Computed values

amorphous ternary oxide containing indium and zinc in a mole ratio of 1 to 2, In atom (with a share of the trapped electrons; neighbours O at 2.11, 2.25 and 2.30 Å; nearest metal Zn at 2.88 Å; 2.44 Å from the defect) at interstitial H (charge -1; as a hydroxyl; nearest metals Zn at 2.3 Å, In at 2.4 Å, Zn at 2.5 Å, Zn at 2.6 Å and In at 3.1 Å)
functional: r2SCAN ΔSCF
remark: not checked against measurements; a learned potential made the glass; it may ionize in a larger cell; metals trap two of the electrons, and in HSE06 such forms are almost never as stable as charge +1; includes a lasting rearrangement of the glass; without the cell's charged background, about 0.2 eV higher per unit of positive charge
ΔEB(In 3d) with respect to the pristine-film In average: -0.47 eV

gaseous Se(OH)(OtBu), name: (tert-butoxo)(hydroxo)selenium
functional: ωB97M-V without VV10//ωB97X-D3(BJ)
dipole moment: 0.69 D

In-Ga-Zn oxide (amorphous, 1:1:2 metal atomic ratio), O atom (bonded to 2 In and 1 Ga; 3.50 Å from the defect) at an O vacancy holding one H (charge +1; as H on metal; the missing O was bonded to 1 In, 1 Ga and 2 Zn; nearest metals Ga at 1.8 Å, Zn at 2.2 Å, In at 2.5 Å, Zn at 2.9 Å and Ga at 3.2 Å)
functional: r2SCAN
remark: such values missed their lab check; a learned potential made the glass
¹⁷O NMR quadrupolar coupling parameter C_Q: 3.61 MHz
η (EFG): 0.68

WOCl3–Cl bond-breaking step WOCl4* → WOCl3* + Cl* on Si-terminated t-WSi2(112) with 3.2 N(CH3)2 nm⁻² preadsorbed, supercell area of 1.24 nm²
functional: harmonic transition-state theory on optB88-vdW//rev-vdW-DF2
remark: the same calculation in rev-vdW-DF2 missed its lab check on clean surfaces' barriers; the layer rearranges into a higher form than its reference, and a lower one may exist; may be too fast, as any rise to the separated fragments isn't counted
log10(k1/s⁻¹), forward step, T = 200 °C: 1.9
log10(k1/s⁻¹), forward step, T = 300 °C: 3.8
log10(k1/s⁻¹), forward step, T = 400 °C: 5.1

adsorbed Si3H8 on the Si-terminated (110) surface of Mo3Si at a preadsorbed Si coverage of 8.9 atoms nm⁻², supercell area of 1.35 nm²
functional: rev-vdW-DF2
net charge of the adsorbed species by Bader analysis: -0.05 e
change in work function due to adsorption: -0.05 eV
highest harmonic vibrational frequency of the adsorbate: 2155 1/cm

o-HfO2 (space group No. 29), C atom occupying an O lattice site complexed with a Ta atom occupying a Hf lattice site, most favourable atomic arrangement for each defect charge
functional: HSE06
remark: its two charges lie on unlike sites or axes; not checked against measurements
(−/3−) charge transition level above the VBM: 5.36 eV
dε(-1/-3)/dP, referenced to the VBM: 23 meV/GPa
pressure derivative of the (-1/-3) level depth below the conduction-band minimum: -14 meV/GPa

reaction of water with Si(SiH3)3-Br (a cluster model for silicon previously etched with a halogen) that breaks the Si-Br bond in aqueous solution, 2 additional explicit water molecules, pure water, associative mechanism
functional: LC-ωPBE-D3(BJ)/SMD//B3LYP-D4
remark: this method missed its lab check; the change with temperature is unreliable; rough, as its top isn't a saddle
log10 k (Eyring, per bond, k in s⁻¹, 80 °C, pure water): 7.7
log10 k (Eyring, per bond, k in s⁻¹, 160 °C, pure water): 7.3

Al(C2H5)3_ad → Al(C2H5)2_ad + C2H5_ad on Cl-precovered RuAl(100) (Al-term., 5.6 Cl_ad/nm²), supercell area of 1.07 nm²
functional: r2SCAN+rVV10//rev-vdW-DF2
remark: the same calculation in rev-vdW-DF2 missed its lab check on clean surfaces' barriers; the search may have missed a lower arrangement of the layer; it binds differently on the clean surface
difference in gas-referenced transition-state energy between the covered and clean surfaces (covered − clean): -0.62 eV